Computed values

WZr3HfC5 [R3m, no. 160], tantalum substitutional on hafnium, substituted fraction x = 1/4; r2SCAN meta-GGA (remark: doubtful: the cells may differ in a second way, such as a distortion that only some of them made, so their differences needn't come from the stated change); density of electronic states g(E) within roughly 0.4 eV on either side of the Fermi level: 0.188 states/eV per atom
Cu3Ni4Ti [I4/mmm, no. 139]; EAM (force field); B0: 134 GPa
Cu3AgCo3 [P6_3mc, no. 186], manganese substitutional on copper (site 1 of 3), Mn doping level: 5.56%; DFT (PBEsol); density of electronic states g(E) within roughly 0.4 eV on either side of the Fermi level: 0.719 states/eV per atom; spin polarization near EF: -50.66 %; highest spin magnetic moment among all atomic sites: 3.149 Bohr magnetons
GaPd2Sr [P6_3/mmc, no. 194]; r2SCAN+SOC (remark: doubtful: it includes the strain energy of another functional's geometry); formation energy: -0.74 eV per atom
ZnCuPt2 [P4/mmm, no. 123], neutral zinc antisite on the platinum site, pure-element reservoirs, 32-atom supercell; r2SCAN meta-GGA; E_f: -0.14 eV
ZrSnGeSiO8 [P1]; DFT (PBEsol); electron effective mass: 0.89 mₑ
ZnRh2Ba [R3m, no. 160], neutral zinc vacancy, pure-element reservoirs, 32-atom supercell; BEEF-vdW (remark: doubtful: it includes the strain energy of another functional's geometry); E_f: 1.52 eV
(11-20) ZnRu4Ti3 surface [R-3m, no. 166], t_film = 4.3 Å; HSE06 hybrid DFT (remark: doubtful: it includes the strain energy of another functional's geometry); surface energy: 2.61 J m-2
Al [I4/mmm, no. 139]; TM; density of electronic states g(E) within roughly 0.4 eV on either side of the Fermi level: 0.394 states/eV per atom
(0001) AlAg6 surface [R-3, no. 148], t_film = 11.6 Å; HISS; workfunction: 4.53 eV
InGa2P3 [C2], (100) surface, 5.9 Å film; r2SCAN+D3(BJ)-ATM+SOC (remark: doubtful: it includes the strain energy of another functional's geometry); surface energy: 0.99 J m-2
TlAuS2 [P4/mbm, no. 127], cobalt substitutional on gold, substituted fraction x = 1/8; r2SCAN meta-GGA; net magnetic moment of the simulation cell (spin only): 2 Bohr magnetons; highest spin magnetic moment among all atomic sites: 1.740 Bohr magnetons